Computed values

| Formula | Symmetry | Case | Theory | Remark | Result |
|---|---|---|---|---|---|
| a-In–Ga–Zn–O with cation ratio In:Ga:Zn = 1:3:6 | - | O atom (bonded to 1 Ga and 2 Zn at 1.81 to 1.97 Å), quenched sample no. 3, free of defects | LAK on r²SCAN geometries | such values missed their lab check; a learned potential made the glass | oxygen-17 quadrupolar coupling C_Q 4.95 MHz |
| single Mg adatom on a free-standing pristine 1H-MoSe2 monolayer | - | - | r²SCAN+rVV10 | this method missed its lab check | depth of the deepest binding site below the free-atom energy (positive if bound) 0.43 eV; relative energy of the deepest site (zero: Mg atom in its bulk) 1.38 eV |
| indium gallium zinc oxide | R3m | ordered structure model, directionally averaged | PBEsol (partly with r²SCAN force constants) + Boltzmann transport (3- and 4-phonon scattering) | not checked against measurements; the real, disordered material conducts heat much less well | lattice thermal conductivity at room temperature without isotope scattering 23.7 W/m·K |
| one Nb atom on free-standing monolayer 1H-NbS2 with two S vacancies, one in each face and as close as they can be | - | - | r²SCAN+rVV10 on rev-vdW-DF2 geometries | this method missed its lab check; noisy, as this method makes the sheet falsely magnetic | transition-state energy for penetration relative to the free atom -4.79 eV; transition-state energy of through-layer migration, adatom on the pristine layer as reference 1.57 eV |